First-principles data

FeSi-type ruthenium monosilicide; PET-OMat-S (machine-learned potential); lowest q = 0 optical phonon frequency ν_opt (minus sign if imaginary) 132.2 1/cm
Ti3PdSi4 (Pm), -2% biaxial strain in the (001) plane; PET-MAD-S 1.6 (machine-learned potential); volume per atom 15 Å³/atom
Cs2Ge2Br3I3 (Cm); PET-OMat-S (machine-learned potential); lowest q = 0 optical phonon frequency ν_opt (minus sign if imaginary) 15.28 1/cm
monoclinic Mo4S3Se5 (Cm), uniaxial strain ∥ [010]: +1%, transverse dimensions constant; r2SCAN+D3(BJ); harmonic average of the effective mass of holes over crystal directions 0.829 m₀; strain energy Es 1.070 meV/atom; applied uniaxial stress (σ > 0 for tension) 1.946 GPa
LiBaLaTeO6 (F-43m), at 8 GPa; PBEsol; volume per atom 12 Å³/atom
hexagonal BaGa5 (P6/mmm); MACE-MPA-0 (machine-learned potential); elastic constant C44 0.69 GPa; VRH Poisson's ratio 0.432
trigonal Hf4S2Se3Te3 (P3m1); PBE+D3(BJ); formation energy from the elements -1.2 eV/atom
orthorhombic B3In2Sb5 (Fmm2), at a pressure of 0.5 GPa; LDA; volume per atom 23 Å³/atom
tetragonal Mn2NiZn (P4/mmm); AM05; calculated band gap Eg 0.0 eV
tetragonal GeLuNbO8Si (I-4m2); LDA (remark: doubtful); formation energy from the elements -3.0 eV/atom
HfSSe (P2/m), +3% biaxial strain in the (100) plane, other dimensions held; LDA; calculated band gap Eg 0.4 eV
monoclinic ZnSnF6 (zinc hexafluorostannate) (Pm); PBE+D3(BJ); θD from elastic constants 261.5 K